Simulation summary

NbW2S6, 2D sheet by DFT-PBEsol => density of states within about 0.4 eV of the Fermi level 0.343 states/eV per atom
Hf4N3 (Fmmm) by DFT-PBE => density of states within about 0.4 eV of the Fermi level 0.450 states/eV per atom
BaPtP (P213), neutral platinum vacancy (V_Pt), 24-atom supercell by DFT-r2SCAN => density of states within about 0.4 eV of the Fermi level 0.374 states/eV per atom
AgTeSe2 (I4/mmm) by DFT (LDA) (remark: doubtful) => density of states within about 0.4 eV of the Fermi level 0.489 states/eV per atom
rocksalt zirconium nitride (Fm-3m) by DFT (LDA) => density of states within about 0.4 eV of the Fermi level 0.335 states/eV per atom
L12 TiCo3 by DFT (LDA) => density of states within about 0.4 eV of the Fermi level 1.399 states/eV per atom, spin polarisation near the Fermi level -5.45 %, largest spin moment on one atom 0.110 μB
TaWSSe3 (P3m1), bismuth-for-tantalum substitution (Bi_Ta), 1/4 substitution by DFT (LDA) => density of states within about 0.4 eV of the Fermi level 0.237 states/eV per atom
B1 hafnium carbide, tungsten-for-hafnium substitution (W_Hf), 1/16 substitution by DFT-r2SCAN => density of states within about 0.4 eV of the Fermi level 0.162 states/eV per atom
ZrMo2 (I41/amd), hafnium-for-zirconium substitution (Hf_Zr), -0.8% (001) epitaxial strain, dopant fraction 1/8 by DFT-r2SCAN => density of states within about 0.4 eV of the Fermi level 0.574 states/eV per atom
ordered W0.75Mo0.25B2 (P3m1) by DFT-PBEsol (remark: doubtful: the average over energy may be far from the value at the Fermi level itself, and can even change the other way) => density of states within about 0.4 eV of the Fermi level 0.273 states/eV per atom
Heusler TiRu2Al (Fm-3m), neutral Ti-on-Ru antisite, 32-atom cell by DFT (LDA) (remark: doubtful) => density of states within about 0.4 eV of the Fermi level 0.598 states/eV per atom
NbCu (P63/mmc) by DFT-PBE => density of states within about 0.4 eV of the Fermi level 0.847 states/eV per atom
ZrMoS4 (P-6m2), bromine-for-sulfur substitution (Br_S) (next to 3 Zr), 1/16 substitution by PBE+D3(BJ) (remark: doubtful) => density of states within about 0.4 eV of the Fermi level 0.267 states/eV per atom
Fe4Co6MnNi5 (Fmmm) by DFT-PBE => density of states within about 0.4 eV of the Fermi level 1.008 states/eV per atom, spin polarisation near the Fermi level -40.34 %, largest spin moment on one atom 2.777 μB
TiWBSe (P-6m2) by DFT-PBEsol => density of states within about 0.4 eV of the Fermi level 0.433 states/eV per atom
dinickel boride (Ni2B) (I4/mcm), copper-for-nickel substitution (Cu_Ni), 1/16 substitution by DFT-PBE => density of states within about 0.4 eV of the Fermi level 0.596 states/eV per atom
ZrWS2Se2 (P3m1), chlorine-for-sulfur substitution (Cl_S) (next to 3 Zr), with 25% chlorine by PBE+D3(BJ) => density of states within about 0.4 eV of the Fermi level 0.325 states/eV per atom
Mg3AlCd3 (Cm) by optB86b-vdW => density of states within about 0.4 eV of the Fermi level 0.367 states/eV per atom
Zr2CSn MAX phase, chlorine-for-carbon substitution (Cl_C), 1/8 substitution by DFT-PBE => density of states within about 0.4 eV of the Fermi level 0.388 states/eV per atom
IrPtSi2 (P21/m), neutral interstitial carbon atom (C_i), 32-atom supercell by DFT-PBE => density of states within about 0.4 eV of the Fermi level 0.197 states/eV per atom
CoNi3Si8 (Pmmm), neutral Si vacancy (next to 1 Co and 3 Ni), 24-atom cell by DFT-PBE => density of states within about 0.4 eV of the Fermi level 0.254 states/eV per atom
MnNi3Al2 (P4/mmm), iron-for-nickel substitution (Fe_Ni) (next to 8 Al), 1/12 substitution by DFT-r2SCAN => density of states within about 0.4 eV of the Fermi level 0.457 states/eV per atom, spin polarisation near the Fermi level -24.41 %, net spin moment of the cell 20.66 μB, largest spin moment on one atom 3.815 μB
rocksalt thorium monoarsenide by LDA (VWN) => density of states within about 0.4 eV of the Fermi level 0.603 states/eV per atom
NaPt3B (P6/mmm), neutral boron vacancy (V_B), 30-atom supercell by DFT-PBE => density of states within about 0.4 eV of the Fermi level 0.367 states/eV per atom